Compound & Symmetry & System & Theory & Remark & Result \\
\hline
amorphous indium gallium zinc oxide with an atomic ratio of In:Ga:Zn = 1:4:1 & - & Ga atom (bonded to 5 O at 1.87 to 1.99 Å), quenched sample no. 6, free of defects & LAK on r2SCAN geometries & such values missed their lab check; a learned potential made the glass & ⁷¹Ga quadrupolar coupling constant C_Q -7.6 MHz \\
m-hafnium oxide & - & magnesium-on-hafnium substitution next to a tungsten-on-hafnium substitution, ground-state structure at each charge state q & DD-r2SCAN & the supercell may bias an open shell's anisotropy; not checked against measurements & dΔE_f/dε for (001) in-plane biaxial strain (positive in tension), q = -1, ε$_{F}$ = 0 at the VBM 89 meV/%; formation energy strain slope, uniaxial tension ∥ [100], q = -1, E$_{F}$ − E$_{VBM}$ = 0 -15 meV/% \\
a free-standing (10-10) film of 6 cation layers cut from wurtzite (P63mc) ZnO & - & 2×1 cell, bare, doped with 1 In for Zn and 1 N for O per 34 Å² cell, dopants in the outermost cation layer & one-shot HSE06 on r2SCAN+rVV10 orbitals and geometries & not checked against measurements & solution energy (taking up bixbyite In2O3 and NH3 and giving off wurtzite ZnO and H2O) 1.415 eV per In \\
Al(N(CH3)2)2Cp adsorbed on Al-terminated Ni2Al3(10-11) & - & - & r2SCAN+rVV10//rev-vdW-DF2 & the same calculation in rev-vdW-DF2 missed its lab check on binding energies; an adsorbate's ring lies on the surface, and has nearly left its metal & ΔG$_{ads}$ (harmonic approximation, 200 °C, 10 Pa) -1.75 eV; ΔG$_{ads}$ (harmonic approximation, 300 °C, 10 Pa) -1.37 eV; ΔG$_{ads}$ (harmonic approximation, 400 °C, 10 Pa) -1.01 eV \\
CuAu-I ordered In$_{0.5}$Ga$_{0.5}$As & - & vacancy-mediated selenium diffusion on the arsenic sublattice, an ordered alloy, path: the lowest for long-range travel within one plane, charge +2 & DFT-HSE06 & the pair may not be bound; a rival form or path lies close; not checked against measurements & lowest principal value of the elastic dipole difference, saddle point minus orientation-averaged ground state (positive = expansive) -1.1 eV; middle principal value of the elastic dipole difference between the transition state and the orientational average of the ground state, positive for expansion 0.7 eV; largest principal value of the saddle-point elastic dipole tensor relative to the orientationally averaged ground-state dipole tensor (positive for lattice expansion) 13.8 eV \\
copper & Fm$\bar{3}$m, #225 & Ag_Cu + B_i defect complex, 108-atom host supercell & PBEsol on rescaled r2SCAN geometries & not checked against measurements; the lone B has another site of nearly the same energy & maximum binding energy among the configurations examined (attraction positive) 0.100 eV \\
bare monoclinic ZrO2(-111) & - & F atom (bonded to C; one of 2 alike) of intact adsorbed CHF3, coverage 0.75 per nm² & PBEsol ΔSCF on r2SCAN+rVV10 geometries & not checked against measurements & F 1s core-level shift (CLS) from the line of F bound to C in gas-phase CHF$_{3}$ -0.53 eV \\
isolated Mn atom on suspended defect-free single-layer h-BN, strained 2% biaxially in tension & - & at the saddle point for penetration through the sheet & r2SCAN+rVV10 & - & perpendicular distance from the mid-plane of the sheet 0.54 angstrom; net atomic charge of Mn from Bader analysis 1.25 e; Hirshfeld atomic spin moment, Mn 3.89 μ_B; total spin moment M$_{tot}$ 5 μ_B; d$_{min}$(Mn–N) 1.82 angstrom; d$_{min}$(Mn–B) 2.06 angstrom \\
amorphous InGaZnO4 with 6.9 OH per nm² & - & band of the bend of OH bonded to Ga and In (mixed with the Si-O stretch of OH bonded to Si; the lower in wavenumber of 2 such; one mode per cell) at the reacting site after the step O-SiH3* + H2O → O-SiH2(OH)* + H2 (earlier: SiH3(NiPr2) binds at O-H and loses NiPr2 as HNiPr2), 1.2 nm² cell & r2SCAN+rVV10 & such values missed their lab check in r2SCAN+rVV10; one small patch, and a learned potential made the glass; the product may have lower forms & harmonic wavenumber 890 cm⁻¹ \\
hydroxylated (010) surface of β-Ga$_{2}$O$_{3}$ with OH densities of 5.8 nm⁻² (terminal) and 5.8 nm⁻² (bridging) & - & surface O atom (bonded to 2 Ga, and to Sn of the adsorbate; 1.7 Å below the adsorbate-free surface's top heavy atom; one of 2 alike) beside the adsorbed product of the step O-H* + O-Sn(NMe2)3* → (O)2Sn(NMe2)2* + HNMe2 (earlier: Sn(NMe2)4 binds at O-H and loses NMe2 as HNMe2), adsorbed at a surface density of 0.73 × 10¹⁴ per cm² & r2SCAN on r2SCAN+rVV10 geometries & the product may have lower forms & ground-state Bader charge of O -1.28 e; Bader charge on O in the core-hole state, including the charge of the hole -0.79 e \\
α-cristobalite SiO$_{2}$(101) surface with 4.9 single silanol groups per nm² & - & band of the Ru-O stretch of OH bonded to Ru (one mode per cell) at the reacting site after the step O-Ru(C5H5)* + H2O → O-Ru(OH)* + CpH (earlier: RuCp2 binds at O-H and loses Cp as CpH), 1.6 nm² supercell & rev-vdW-DF2 & not checked against measurements; the product may have lower forms; less sure, as it couples to atoms that were held & IR intensity per cell with the field normal to the surface 26 km/mol \\
polar o-phase (Pca21) ZrO$_{2}$ (100) film with 6 layers of metal ions and vacuum on both sides & - & polar axis c, 1 by 2 supercell, bare, Sn_Zr doping at 1 per 51 Å² cell, dopants in the subsurface cation layer & LDA on r2SCAN+rVV10 geometries & the same calculation in r2SCAN+rVV10 missed its lab check; the doped film is only metastable with the dopants in the middle & segregation energy from the film's middle (negative if favorable) -0.079 eV per Sn \\
I-substituted SnO$_{2}$ (P42/mnm, O-site dopant fraction x = 2.08%, N_I = 1.1×10²¹ cm⁻³) & - & periodic array of neutral dopants, at the undoped r2SCAN lattice, site symmetry m & DFT-r2SCAN & not checked against measurements; another form is close in energy, and other methods may prefer it & SOC-induced change in E$_{F}$ − E$_{CBM}$ (undoped host, rigid-band approximation, same electron concentration) -0.001 eV \\
Fe in place of Ti at the 180° domain wall on (110) in tetragonal PbTiO3 & - & with a and b clamped to SrTiO3, charge -1, defect at (0.5, 0.5, 0.5) of the non-polar parent's cell, one defect per 91 Å² of wall & r2SCAN on r2SCAN+rVV10 geometries & not checked against measurements; uncorrected for its images' field, which can attract the wall & energy of attraction between the defect and the domain wall (negative if they repel) 0.027 eV; defect energy offset between the two domains, magnitude 0.000 eV \\
ordered Hf$_{0.5}$Zr$_{0.5}$O$_{2}$ & Pc, #7 & lanthanum-on-hafnium substitution next to a missing oxygen atom, polar orthorhombic phase, Hf and Zr in alternate (001) planes, charge +2, spin 1/2, on the O site with 2 Hf and 1 Zr at a mean 2.11 Å, about C1 symmetry, nucleus: O with 1 Hf at 2.01 Å, 1 Zr at 2.15 Å and 1 La at 2.46 Å, 2.33 Å from the atom with the most spin & DFT-HSE06 & the defect's images may have set the spin's place & isotropic part of the ¹⁷O hyperfine tensor -40.8 MHz; ¹⁷O anisotropic HFCC A$_{aniso}$ (A∥ = A$_{iso}$ + 2A_aniso) -49.9 MHz; ¹⁷O nuclear quadrupole coupling e²Qq/h -4.93 MHz; asymmetry parameter η 0.60; net unpaired spin inside the atomic Voronoi polyhedron 0.304 electrons; s-orbital spin population in the atom's PAW sphere 0.007 electrons \\
tungsten carbide & P$\bar{6}$m2, #187 & palladium diffusing by the vacancy mechanism, substitutional on the W site, paired with V_W & optB86b-vdW on r2SCAN geometries & not checked against measurements & E$_{b}$(solute–vacancy), with E$_{b}$ > 0 for attraction 0.87 eV \\
wurtzite gallium nitride & - & manganese-on-gallium substitution next to a silicon-on-gallium substitution, charge 0, Cs symmetry, local vibrational mode: the 4th highest of 8, mainly a stretch of N-Si & DFT-r2SCAN & may lie within the host's longitudinal optical band & fraction of the mode's kinetic energy on one N atom 1.79 Å from the defect Si atom 0.51; fraction of the mode's kinetic energy localized on the defect's Si atom 0.15 \\
gas-phase silylation ScCp2Cl + Si2H6 → Sc(SiH3)Cp2 + SiH3Cl & - & - & transition-state theory with Eckart tunneling on PW6B95-D3(BJ)//ωB97X-D3(BJ) & not checked against measurements & log10 k$_{HPL}$ at 100 °C (k in cm³/molecule/s) -28.3; log10 k$_{HPL}$ at 200 °C (k in cm³/molecule/s) -25.7; log10 k$_{HPL}$ at 300 °C (k in cm³/molecule/s) -24.0; log10 k$_{HPL}$ at 400 °C (k in cm³/molecule/s) -22.8 \\
theta-alumina & C2/m, #12 & magnesium-on-aluminum substitution next to a nitrogen-on-oxygen substitution, ground-state structure at each charge state q & DFT-r2SCAN & its two charges lie on unlike sites or axes; not checked against measurements & ε(+1/0) − E$_{v}$ 0.63 eV; rate of change with pressure of E$_{T}$ − E$_{V}$ for the (+1/0) level 0 meV/GPa; pressure coefficient of E$_{C}$ − ε(+1/0) 45 meV/GPa \\
zinc oxide & P6$_{3}$mc, #186 & N_O at an a-type edge threading dislocation, Burgers vector 1/3⟨11-20⟩, line along [0001], glide plane (1-100), core structure: 8 ring, one defect per 10.4 Å of line & HSE06 on r2SCAN geometries & the same calculation in r2SCAN missed its lab check in Si & dislocation binding energy for a Fermi level 0.21 eV above the valence band maximum, positive if attractive 1.69 eV; dislocation binding energy for a Fermi level 2.45 eV above the valence band maximum, positive if attractive 0.77 eV \\
the reaction SiHCl3* → SiHCl2* + Cl* on Si-terminated tetragonal WSi2(112) precovered with 9.6 CO per nm² & - & 1.24 nm² cell & r2SCAN+rVV10//rev-vdW-DF2 & the same calculation in rev-vdW-DF2 missed its lab check on clean surfaces' barriers; the layer has a lower arrangement that the search missed; the surface itself rearranges; counts from the reactant's rearranged layer; the top may be too high, as its layer is in a higher form than the reactant's; the search may have missed a lower arrangement of the layer; may include a further rebuilding of the surface; the layer is metastable & TS energy vs. gas-phase reactant 0.81 eV \\
amorphous indium gallium zinc oxide with an atomic ratio of In:Ga:Zn = 1:3:2 & - & O atom (neighbours Ga at 1.85 Å (which has 4 O), Ga at 1.88 Å (4 O), Zn at 1.96 Å (4 O); 3.54 Å from the defect) at an O vacancy (charge 0; the missing O was bonded to 1 Ga and 3 Zn; nearest metals Zn at 1.2 Å, Ga at 1.4 Å, Zn at 3.0 Å, Zn at 3.2 Å and Ga at 3.2 Å), 1 eV smearing, energy calibration from the experimental ZnO peak position & r2SCAN with half a core hole & such values missed their lab check; a learned potential made the glass; includes a lasting rearrangement of the glass & X-ray absorption onset E$_{onset}$ at the O K edge (0.25 Mb criterion) 532.98 eV; centroid energy of the O K-edge absorption spectrum between 528 and 548 eV 539.08 eV; oxygen K-edge absorption peak energy (1st of 4 peaks) 536.1 eV; O K-edge XAS peak position (peak 2 of 4) 538.8 eV; energy of the 3rd of 4 absorption maxima at the oxygen K edge 542.6 eV; 4th peak energy in O K-XANES (of 4 peaks) 544.6 eV \\
wurtzite AlN with 12.5% Be and 12.5% Zr on the cation sublattice & - & zero pressure, single Al$_{36}$Be$_{6}$Zr$_{6}$N$_{48}$ SQS realization, lowest switching path found with all atoms free to move independently, 48 f.u. & DFT (LDA) & not checked against measurements & ferroelectric switching energy barrier 58.3 meV per formula unit \\
OOH adsorbed on Rh(111) with an Cl precoverage of 6.0 nm⁻² & - & 1.01 nm² surface supercell & r2SCAN+rVV10//rev-vdW-DF2 & the same calculation in rev-vdW-DF2 missed its lab check on clean surfaces; an adsorbed state may be short-lived; a bond is so stretched that an adsorbate may be little more than its pieces; includes a transfer of charge that depends on the cell, and is probably overstated; the slab's lower magnetic state isn't used & change in E$_{ads}$ with respect to the pristine surface (positive = less strongly bound) 0.40 eV \\